According to r²SCAN+D3(BJ), the (101) face of RhNb in P4/mmm, no. 123 (slab thickness = 4.6 Å) (remark: doubtful: the cells may differ in a second way, such as a distortion that only some of them made, so their differences needn't come from the stated change) has a WF of 4.59 eV. At the HSE06 level, Co in P6/mmm, no. 191 (remark: doubtful: the run may have ended in a false, metastable or unconverged electronic or spin state) shows a D(E) averaged from about 0.2 eV below to about 0.2 eV above EF of 0.663 states/eV per atom, a spin polarisation near the Fermi level of -70.72 % and a largest atomic spin magnetic moment of 2.150 μ_B. In experiments on Co (phase not stated), the ordered moment is 1.71 μB (for Co, spin moment, 3d plus 4s, neutron diffraction). According to HSE06+D3(BJ), an arsenic-for-sulfur substitution (site 2 of 2) in TaHf2S4Se2 in P-3m1, no. 164 (substituted fraction x = 1/16) (remark: doubtful: it includes the strain energy of another functional's geometry) has a substitutional energy of 2.81 eV. At the r2SCAN level, the (110) face of Pd4IrMg5 in P4/mmm, no. 123 (slab thickness = 9.0 Å) shows a surface energy σ of 1.41 J/m^2.